Within r²SCAN, a (11-22) slab of Sc8Ti13C19 [P-3, no. 147] is found to have a surface energy of 1.9 J/m2.